| Crystal | Space group | Case | Functional | Remark | Density of states within about 0.2 eV of the Fermi level [states/eV per atom] |
|---|---|---|---|---|---|
| Ir8Mg | - | thin film exposing the (110) face, about 12 Å thick ({100} on the underlying cubic axes), with Pt for the outermost Ir | DFT (r2SCAN) | - | 1.063 |
| RuIrO4 | Cmmm | (010) surface, 6.3 Å film | DFT (r2SCAN) | - | 0.562 |
| ScTe (110) | #129 | 11.3 Å film | hybrid DFT (HSE06) | - | 0.473 |
| In2ZnLa3 (110) | #123 | 5.3 Å film | BLYP | doubtful | 1.077 |
| TiNbMo4Ru2 | R-3m | (11-20) surface, 6.6 Å film | hybrid DFT (HSE06) | - | 0.766 |
| HfMoN | P4/nmm | (110) surface, 9.0 Å film | DFT (LDA) | - | 0.390 |
| Ti5CN4 (110) | #139 | 4.2 Å film | DFT (r2SCAN) | - | 0.473 |
| Hf2MoPd | P4/mmm | (110) surface, 7.0 Å film | vdW-DF-cx | - | 1.126 |